{"formula": "a-InGaZnO (In:Ga:Zn = 5:1:6)", "case": "O atom (bonded to 1 In, 1 Ga and 2 Zn; 2.89 Å from the defect) at an O vacancy (charge 0; the missing O was bonded to 1 In, 1 Ga and 2 Zn; nearest metals Ga at 1.5 Å, In at 2.0 Å, Zn at 2.1 Å, Zn at 2.8 Å and Zn at 2.9 Å)", "xc": "DFT (r2SCAN)", "remark": "not checked against measurements; a learned potential made the glass; with the core hole its sign may differ", "initial-state O 1s core-level shift (CLS) from the mean O binding energy in the defect-free film [eV]": 0.03, "initial-state O 1s core-level binding energy shift relative to the same atom in the defect-free structure [eV]": -0.13}
{"formula": "short-circuited capacitor of tetragonal P4mm PbTiO3(001) with Ir-terminated IrAl(001) electrodes", "case": "16 cation planes thick, ending in TiO2 below and PbO above, CsCl-type IrAl strained to fit the film, abrupt single-domain model, polarized toward the top interface, at the interface that the polarization points away from", "xc": "r2SCAN+rVV10", "remark": "not checked against measurements; the electrode is strained by up to 8.3%", "density of atomic contacts across the interface between film-side O and electrode-side Ir [per nm²]": 13.3, "d_min(O_film–Ir_electrode) [Å]": 2.06, "average O(film)–Ir(electrode) bond length [Å]": 2.06, "density of atomic contacts across the interface between film-side Ti and electrode-side Ir [per nm²]": 26.6, "d_min(Ti_film–Ir_electrode) [Å]": 3.06, "average Ti(film)–Ir(electrode) bond length [Å]": 3.07}
{"formula": "Al3Zr", "sg": "I4/mmm", "case": "Zr on Al's site paired with one Al vacancy, D023 structure", "xc": "DFT (PBEsol)", "remark": "the same calculation in r2SCAN missed its lab check on diffusion in compounds; may not be converged with the cell's size", "E_m along c [eV]": 2.23, "defect formation energy plus migration barrier along the c axis, stoichiometric crystal at 300 °C [eV]": 5.33}
{"formula": "Si adatom on bcc W(110), one per surface cell", "case": "periodic surface cell of 114 Å²", "xc": "r2SCAN + Boltzmann transport", "remark": "this method missed its lab check", "diffuse scattering fraction 1 - p (0 for specular scattering)": 0.301, "one surface's contribution to (ρ − ρ_0)d in a thick film, averaged over all current directions [μΩ cm nm]": 4.38, "excess resistivity × film thickness per surface, thick-film limit, for current flow along [001] [μΩ cm nm]": 5.79, "excess resistivity × film thickness per surface, thick-film limit, for current flow along [1-10] [μΩ cm nm]": 2.97, "diffuse surface scattering cross section per defect [Å²]": 29.6, "rise in ρd above the clean-surface value, normalised to one defect per nm² [μΩ cm nm]": 4.30}
{"formula": "HfF4 (100)", "case": "reaction Hf* + 4 F* + pyridine(g) → Hf vacancy + HfF4(py)(g) (py = pyridine) at a top Hf atom (originally bonded to 6 F), A = 1.52 nm² per surface cell", "xc": "ωB97M-V//r2SCAN+rVV10", "remark": "not checked against measurements", "energy change of the overall reaction per etched atom [eV]": 2.50}
{"formula": "2H-MoS2 (P63/mmc) with V on 12.5% of the Mo sites (2.3×10²¹ cm⁻³)", "case": "bulk layered crystal, periodic array of neutral dopants, at the undoped r2SCAN+rVV10 lattice, no spin-orbit coupling", "xc": "r2SCAN on r2SCAN+rVV10 geometries", "remark": "the same calculation in HSE06 missed its lab check; the band is ill-defined at some k-points", "optical effective mass of holes m*_opt [m_0]": 0.964, "intraband plasma frequency [eV]": 1.82}
{"formula": "gas-phase reaction ZrCp2(OiPr)2 → ZrCp2(OiPr) + OiPr", "xc": "PBE0-D3(BJ)", "remark": "not checked against measurements", "DH_298 (bond dissociation enthalpy) [kJ/mol]": 383.3, "reaction entropy change at 298 K, 1 bar [J/(mol K)]": 210}
{"formula": "gas-phase silylation IrCp(CO)2 + SiH4 → Ir(SiH3)(CO)2 + CpH", "xc": "transition-state theory with Eckart tunneling on ωB97M-V//ωB97X-D3(BJ)", "remark": "not checked against measurements; a lower saddle may exist", "log10 P_rxn (per collision, T = 100 °C, high-pressure limit)": -21.3, "log10 P_rxn (per collision, T = 200 °C, high-pressure limit)": -17.7, "log10 P_rxn (per collision, T = 300 °C, high-pressure limit)": -15.3, "log10 P_rxn (per collision, T = 400 °C, high-pressure limit)": -13.7}
{"formula": "intermediate species formed as AlCl3 and N2H4 undergo gas-phase protonolysis to Al(NH2NH)Cl2 and HCl", "case": "singlet, whose only reacting bonds are the old H-N and the new Al-N, off the path", "xc": "PW6B95-D3(BJ)//ωB97X-D3(BJ)", "remark": "not checked against measurements", "enthalpy relative to the separated reactants at 298 K [kJ/mol]": 6.5}
{"formula": "a-InGaZnO (In:Ga:Zn = 10:1:1)", "case": "O atom (bonded to 2 In and 1 Ga; 2.82 Å from the defect) at an O vacancy holding one H (charge +1; as H on metal; the missing O was bonded to 3 In; nearest metals In at 1.9 Å, In at 2.2 Å, In at 2.8 Å, In at 3.3 Å and In at 3.6 Å)", "xc": "DFT (r2SCAN)", "remark": "not checked against measurements; a learned potential made the glass; without the cell's charged background, about 0.2 eV higher per unit of positive charge; with the core hole its sign may differ", "initial-state O 1s core-level shift (CLS) from the mean O binding energy in the defect-free film [eV]": 0.21, "initial-state O 1s core-level binding energy shift relative to the same atom in the defect-free structure [eV]": 0.06}
{"formula": "gas-phase dissociation Mo(NtBu)2(OH)⁻ → Mo(NtBu)2 + OH⁻", "xc": "ωB97M-V//ωB97X-D3(BJ)", "remark": "not checked against measurements; a ground state's spin is unsure", "ΔE_diss(0 K) [eV]": 4.55}
{"formula": "a-InGaZnO4 model prepared by cooling at 270 K/ps", "case": "In atom (bonded to 6 O; 3.86 Å from the defect) at interstitial H (charge -1; as H on metal; nearest metals Zn at 1.6 Å, In at 2.1 Å, Ga at 2.3 Å, Ga at 2.9 Å and Ga at 3.0 Å)", "xc": "DFT (r2SCAN)", "remark": "not checked against measurements; a learned potential made the glass; usually not the lowest form at this charge; without the cell's charged background, about 0.2 eV higher per unit of positive charge; with the core hole its sign may differ", "initial-state In 1s core-level shift (CLS) from the mean In binding energy in the defect-free film [eV]": 0.24, "initial-state In 1s core-level binding energy shift relative to the same atom in the defect-free structure [eV]": -0.19}
{"formula": "oxidation of the Ge-Si bond in the SiGe cluster model GeH(GeH3)2-SiH3 by aqueous peracetic acid", "case": "one-step oxidation, [etchant] = 1 M, 3 extra explicit H2O", "xc": "PBE0-D3(BJ)/SMD//B3LYP-D4", "remark": "this method missed its lab check; ωB97M-V's barriers for Ge and SiGe are far above those from measured etch rates", "maximum Gibbs energy rise from the reactants or any minimum to a later transition state at 25 °C [kJ/mol]": 96.4, "per-bond log10 TST rate (rate in s⁻¹) for 1 M etchant at T = 25 °C": -4.1}
{"formula": "gas-phase dissociative ionization e⁻ + n-C3F7OCH3 → CH3OCF2CFCF3 + F⁺ + 2 e⁻", "case": "parent molecule: heptafluoropropyl methyl ether", "xc": "PBE0-D3(BJ)//ωB97X-D3(BJ)", "reaction threshold energy from thermochemistry at 0 K [eV]": 22.23}
{"formula": "electron-impact ion-pair formation from gas-phase ZnCl(OCH2CF3) yielding ZnCl⁻ and rearranged OCH2CF3⁺", "xc": "ωB97M-V//ωB97X-D3(BJ)", "remark": "not checked against measurements", "reaction threshold energy from thermochemistry at 0 K [eV]": 9.35}
{"formula": "β-trisilicon tetranitride", "sg": "P6_3/m, hexagonal", "case": "point defect Ge_N, at the N site with 3 Si neighbors (average distance 1.74 Å), spin moment 0 μB in the +3 charge state and 1 μB in the +2 charge state, with the +2 charge state in a metastable structure", "xc": "DFT (r2SCAN)", "remark": "it has rearranged away from the named sites; one charge is never the lowest (negative U)", "ΔQ (+3/+2) [amu^½ Å]": 3.88, "maximum ionic displacement between the +3 and +2 charge states [Å]": 0.41}
{"formula": "wurtzite BeO", "sg": "P63mc", "case": "interstitial Co", "xc": "DFT (r2SCAN)", "distance between Co and its nearest neighbor O in the +3 charge state [Å]": 1.85, "distance between Co and its nearest neighbor O in the +1 charge state [Å]": 1.92, "distance between Co and its nearest neighbor O in the 0 charge state [Å]": 1.82, "distance between Co and its nearest neighbor Be in the -1 charge state [Å]": 1.77, "distance between Co and its nearest neighbor Be in the -2 charge state [Å]": 1.82, "distance between Co and its nearest neighbor Be in the -3 charge state [Å]": 1.85}
{"formula": "amorphous HfO2 with 10.0 HBr nm⁻² adsorbed on the clean surface", "case": "A = 1.20 nm² per surface cell", "xc": "RPBE//r2SCAN+rVV10", "remark": "a rebuilt layer, which a real surface needn't reach; one patch of a glass that a learned potential made", "modification-induced vacuum level shift, measured against the potential deep inside the slab [eV]": 0.93}
{"formula": "dissociation of an isolated NiH2 molecule into NiH and H⁻ upon capture of a free electron", "xc": "r2SCAN-D4//ωB97X-D3(BJ)", "remark": "not checked against measurements; a ground state's spin is unsure", "reaction threshold energy from thermochemistry at 0 K [eV]": 1.54}
{"formula": "reaction C2H6* → 2 CH3* on Si-terminated hexagonal MoSi2(10-11)", "xc": "RPBE//rev-vdW-DF2", "remark": "only an estimate, as no saddle converged", "transition-state energy referenced to the vapour-phase reactant [eV]": 2.58}
{"formula": "a-InGaZnO (In:Ga:Zn = 1:3:6)", "case": "O atom (of a hydroxyl; neighbours Zn at 1.97 Å (which has 4 O), In at 2.15 Å (5 O); H at 0.970 Å; 0.97 Å from the defect) at interstitial H (charge +1; as a hydroxyl; nearest metals Zn at 2.5 Å, In at 2.5 Å, Zn at 2.8 Å, In at 2.8 Å and Zn at 2.8 Å), broadening = 1 eV, energy calibrated to expt. ZnO peak", "xc": "r2SCAN with a full core hole", "remark": "such values missed their lab check; a learned potential made the glass", "E_onset (O K-edge, σ = 0.25 Mb) [eV]": 533.11, "centroid energy of the O K-edge absorption spectrum between 528 and 548 eV [eV]": 539.10, "O K-edge XANES peak energy (peak 1 of 2) [eV]": 534.6, "O K-edge NEXAFS peak energy (2nd peak out of 2) [eV]": 538.0}
{"formula": "a free-standing (100) film of 2 cation layers cut from polar orthorhombic (Pca21) ZrO2", "case": "polar axis c, with 2 × (O replaced by 2 F) on each face per 26 Å² cell", "xc": "PBEsol on r2SCAN+rVV10 geometries", "remark": "not checked against measurements; rough, as the bare film leaves this phase", "E(products) − E(reactants) per O replaced by 2 F when the clean slab reacts with HF and liberates H2O [eV]": -1.859}
{"formula": "reaction Al(N(CH3)2)(C2H5)2* → Al(N(CH3)2)(C2H5)* + C2H5* on Al-terminated Al3Ti(110)", "xc": "rev-vdW-DF2", "remark": "this method missed its lab check; the saddle is mainly another motion than the bond's breaking", "transition-state energy relative to the adsorbed reactant [eV]": 0.18, "transition-state energy referenced to the vapour-phase reactant [eV]": -1.68}
{"formula": "the aqueous cleavage of the Sn-O bond of Sn(OH)2F-OSn(OH)3 (a cluster model of SnO2) by OH⁻", "case": "3 further explicit waters, etchant at 1 mol/L, hydrolysis", "xc": "B3LYP-D4/C-PCM", "remark": "this method missed its lab check; the metal has fewer neighbors than in many solids, so may react far more easily than its film; the metal may hold too few waters; ωB97M-V's barriers on metals are below measured ones; forms with a further bridge, which can be much lower, were left out", "rise in G at 25 °C evaluated between the same two points as the ωB97M-V barrier [kJ/mol]": 46.6}
{"formula": "otherwise hydrogen-covered silicon (110) surface", "case": "reaction SiH3CH3(g) → SiH3* + CH3* (dissociative adsorption) at two bonded surface atoms (bare Si and bare Si), lateral cell area of 1.25 nm²", "xc": "rev-vdW-DF2//r2SCAN+rVV10", "remark": "not checked against measurements", "adsorption energy prior to reaction, negative for binding [eV]": -0.48, "reaction energy with the separated reactants as the zero of energy, to the product [eV]": -2.13}
{"formula": "a free-standing (111) film of 2 cation layers cut from polar orthorhombic (Pca21) Hf0.5Zr0.5O2", "case": "polar axis c, Hf and Zr in alternate planes, with 1 × (OH⁻ added on the positive face and H⁺ added on the negative face) per 45 Å² cell", "xc": "one-shot HSE06 on r2SCAN+rVV10 orbitals and geometries", "remark": "not checked against measurements; sensitive to the arrangement of H", "ΔIP vs. bare film (bulk VBM reference, mean of both surfaces) [eV]": -0.47}
{"formula": "gas-phase dissociation SnHEt3⁺ → SnEt3⁺ + H", "xc": "ωB97M-V//ωB97X-D3(BJ)", "remark": "not checked against measurements", "ΔE_diss(0 K) [eV]": 1.13}
{"formula": "adsorbate-free Ru (0001) facet", "case": "In atom (in ClIn; bonded to Cl, and to 3 Ru of the surface) of reacted InCl3 (split into ClIn (on Ru) and 2 × Cl (on Ru)), coverage = 0.99/nm2", "xc": "PBEsol ΔSCF on r2SCAN+rVV10 geometries", "remark": "its lab check passed, but had no case like this; its calibration, in a metal, may not carry over; other products may be lower", "In 3d5/2 core-electron binding energy (CEBE) from E_F on a scale anchored to one measured line [eV]": 443.95}
{"formula": "amorphous In-Ga oxide (In:Ga = 2:1)", "case": "O atom (bonded to 3 In and 1 Ga; to 2 In and 1 Ga without the defect; 2.93 Å from the defect) at an O vacancy holding one H (charge -1; as H on metal; the missing O was bonded to 3 In and 1 Ga; nearest metals In at 1.7 Å, Ga at 2.2 Å, In at 2.2 Å, Ga at 2.5 Å and Ga at 3.5 Å)", "xc": "HSE06 on r2SCAN geometries", "remark": "such values missed their lab check; a learned potential made the glass; metals trap two of the electrons, and in HSE06 such forms are almost never as stable as charge +1", "NQCC C_Q for ¹⁷O [MHz]": 4.14}
{"formula": "SiBr3I* → SiBr3* + I* on the Si-terminated C54-TiSi2(111) surface", "xc": "rev-vdW-DF2", "remark": "this method missed its lab check", "transition-state energy relative to the adsorbed reactant [eV]": 0.15, "transition-state energy referenced to the vapour-phase reactant [eV]": -0.39}
{"formula": "aluminium", "sg": "Fm-3m, cubic", "case": "isolated 0.69 nm thick (111) slab, number of atomic layers N = 3", "xc": "DFT (r2SCAN)", "density of states at the Fermi level [states/(eV atom)]": 0.390}
{"formula": "an intermediate of the gas-phase oxidative addition Co(CH2CHCH2)(CO)2 + H2 → CoH2(CH2CHCH2)(CO)2", "case": "singlet, with both the old and the new bonds", "xc": "PW6B95-D3(BJ)//ωB97X-D3(BJ)", "remark": "not checked against measurements", "enthalpy relative to the separated reactants at 298 K [kJ/mol]": 12.8}